| Formula | Space group | Case | Theory | Remark | Result |
|---|---|---|---|---|---|
| L12 TaRh3 | - | Mo on the Rh site, site fraction 1/24 | r2SCAN+SOC | - | DOS near E_F (about ±0.4 eV) 0.587 states/eV per atom |
| calcium iron iridium phosphide CaFeIrP2 | I-4m2, no. 119 | Sb on the P site, site fraction 1/10 | GGA-PBEsol | doubtful: it relaxed to a cell whose proportions differ from the given one's by over 8% | DOS near E_F (about ±0.4 eV) 0.464 states/eV per atom |
| Hf2Se3 | R-3 | - | DFT-LDA | - | DOS near E_F (about ±0.4 eV) 0.427 states/eV per atom |
| LaIrSbO6 | P312, no. 149 | - | BLYP | - | DOS near E_F (about ±0.4 eV) 0.487 states/eV per atom; DOS spin polarization near E_F -41.30 %; largest atomic spin magnetic moment 0.593 μ_B |
| ScPd9Ag2 intermetallic | P4/mmm, no. 123 | neutral antisite Sc on the Pd sublattice (site 3 of 4), 24-atom simulation cell | HSE12s | - | DOS near E_F (about ±0.4 eV) 0.374 states/eV per atom |
| scandium zirconium nitride Sc2ZrN3 | P-3m1, no. 164 | Pb on the Zr site, site fraction 1/4 | N12-SX | - | DOS near E_F (about ±0.4 eV) 0.123 states/eV per atom |
| HfPtNi4 intermetallic | F-43m, no. 216 | - | AM05 | - | DOS near E_F (about ±0.4 eV) 1.168 states/eV per atom |
| titanium aluminum nitride Ti2AlN | P63/mmc, no. 194 | Si on the Al site, site fraction 1/8 | r²SCAN | - | DOS near E_F (about ±0.4 eV) 0.418 states/eV per atom |